Calculations on an O atom (bonded to 2 In and 1 Zn; 3.69 Å from the defect) at an O vacancy (charge 0; the missing O was bonded to 2 In and 1 Ga; nearest metals In at 1.0 Å, In at 2.2 Å, Ga at 2.9 Å, Ga at 3.4 Å and Zn at 3.7 Å) in InGaZnO₄ (amorphous, quench rate = 270 K/ps) with HSE06 on r2SCAN geometries (remark: such values missed their lab check; a learned potential made the glass; the structure isn't a minimum in HSE06) yield a ¹⁷O NMR quadrupolar coupling parameter C_Q of 5.74 MHz.